Ru6Al5P (Immm), (001) surface, 6.3 Å film; r2SCAN+D3(BJ)-ATM; average DOS within approximately ±0.2 eV of the Fermi level: 0.880 states/eV per atom
Hf3Zr2S6Te4 (P1), neutral Te vacancy (site 3 of 4), 30-atom cell; HSE03; average DOS within approximately ±0.4 eV of the Fermi level: 0.344 states/eV per atom
InMgNi2 (P6_3/mmc); optB86b-vdW; average DOS within approximately ±0.2 eV of the Fermi level: 0.600 states/eV per atom
Sr3Cd2P4 (C2/m), (010) surface, 8.6 Å film; HSEsol; calculated min. direct gap: 0.803 eV
MgSc4Ag2Zn (R-3m), Pb substituting for Mg, 1 in 4; DFT-PBEsol; substitution energy: -1.0 eV
Nb8Au (I4/mmm), (100) surface, 4.8 Å film; DFT-PBEsol; average DOS within approximately ±0.2 eV of the Fermi level: 0.895 states/eV per atom
AuCu2Rh(110) surface (P4/mmm), thickness t = 7.8 Å; rVV10 (remark: doubtful: it includes the strain energy of another functional's geometry); specific surface energy: 1.7 J/m^2
Au4MnY (P4/mmm); MACE-MPA-0 (machine-learned potential); elastic constant C44: 32.22 GPa; νH: 0.355
LaZrPd2Sb2, (11-20) film, about 9 Å thick (on the ordered crystal's own axes); hybrid DFT (HSE06); average DOS within approximately ±0.2 eV of the Fermi level: 0.499 states/eV per atom
AgCo2Cu(11-20) surface (R-3m), thickness t = 5.2 Å; DFT (r2SCAN); average DOS within approximately ±0.2 eV of the Fermi level: 0.593 states/eV per atom; spin polarisation of the electronic states near the Fermi level: -39.15 %; maximum local spin moment: 2.105 μB
CuMnTe2 (P-4m2), Cd dopant on a Mn site (Cd_Mn), doped with 25% cadmium; DFT (r2SCAN); lattice parameter a: 4.295 Å; lattice constant c: 6.116 Å; average distance from the dopant site to its 4 nearest neighbors: 2.797 Å; change in cell volume per atom: 1.733 %
CoAu2CuSn4 (P3m1), neutral Au vacancy (next to 1 Au, 1 Cu and 6 Sn), 32-atom cell; DFT-PBEsol; average DOS within approximately ±0.4 eV of the Fermi level: 0.525 states/eV per atom
Ba3O4Pb (Amm2); WC (remark: doubtful: it includes the strain energy of another functional's geometry); E_f: -2.2 eV/atom
Br2Li5N (Immm), neutral N on the Br site (N_Br), simulation box of 40 atoms; DFT (r2SCAN); average outward displacement of the defect's nearest neighbors: -0.523 Å; displacement d_max of the most displaced host atom: 0.714 Å
InIr4Se8 (I-4m2), Ru dopant on an Ir site (Ru_Ir), 1 out of 8; r2SCAN+SOC; average DOS within approximately ±0.4 eV of the Fermi level: 0.391 states/eV per atom
CaLaPt4 (F-43m), neutral Ca monovacancy (V_Ca), 24-atom supercell, referenced to the pure elements; MS1 (remark: doubtful: it includes the strain energy of another functional's geometry); E_form: 1.8 eV